Simulation summary

Formula, Space group, System, Theory, "Distance between the slab's top and bottom atomic planes, not counting H [angstrom]", Minimum interatomic distance excluding H atoms [angstrom]
Ge5Si, Imm2, "(010) surface, 12.1 Å film, hydrogen-capped", r2SCAN, 9.867, 2.389
SnSiGe2(11-20) surface, "P3m1, #156", H-terminated 4.1 Å slab, PBEsol, 2.099, 2.401
alpha-Sn(110) surface, -, H-terminated 9.3 Å slab, PBEsol, 6.816, 2.804
Sn2Ge3, C2/m, "(100) surface, 6.2 Å film, hydrogen-capped", PBE, 5.137, 2.471
hexagonal-diamond Ge(10-10) surface, "P63/mmc, #194", H-terminated 10.4 Å slab, PBEsol, 7.984, 2.443
Si2GeSn(11-20) surface, "P3m1, #156", H-terminated 6.1 Å slab, PBEsol, 4.205, 2.357
wurtzite SiGe, P63mc, "(10-10) surface, 6.8 Å film, hydrogen-capped", PBE, 4.473, 2.407
3C-SiC(110) surface, "F-43m, #216", H-terminated 14.0 Å slab, PBE, 12.36, 1.875
SnSi2Ge3, Imm2, "(010) surface, 12.1 Å film, hydrogen-capped", PBEsol, 10.29, 2.391
zinc-blende SnC, F-43m, "(110) surface, 8.9 Å film, hydrogen-capped", PBEsol, 7.104, 2.158
GeSi3(100) surface, "Pmn21, #31", H-terminated 3.9 Å slab, PBEsol, 1.918, 2.339
diamond (C), -, "(111) surface plane, H-terminated 10.3 Å slab", PBE, 8.720, 1.537
Sn2GeSi(11-20) surface, "R3m, #160", H-terminated 4.3 Å slab, PBEsol, 2.098, 2.388
GeSi2(001) surface, "C2/m, #12", H-terminated 3.8 Å slab, PBE, 2.808, 2.358
SiSn, Pmma, "(100) surface, 12.4 Å film, hydrogen-capped", LDA, 10.57, 2.333
Ge3Si(10-11) surface, "R-3m, #166", H-terminated 6.8 Å slab, PBEsol, 6.157, 2.346
SnGe, P63mc, "(11-20) surface, 4.3 Å film, hydrogen-capped", PBEsol, 2.104, 2.608
SnSi5(010) surface, "Imm2, #44", H-terminated 17.8 Å slab, PBEsol, 16.06, 2.343
diamond cubic Si, Fd-3m, "(001) surface, 6.8 Å film, hydrogen-capped", PBEsol, 5.375, 2.338
SnGeSi(100) surface, "Imm2, #44", H-terminated 8.3 Å slab, PBEsol, 6.341, 2.344
Ge2Si(100) surface, "Imma, #74", H-terminated 7.9 Å slab, r2SCAN, 5.911, 2.346
SnGe3(11-20) surface, "P3m1, #156", H-terminated 8.4 Å slab, PBE, 6.495, 2.482